First-principles data

formula  space group  theory  electron effective mass [m_e]
In2HfO5  Cmcm  HISS+SOC  0.37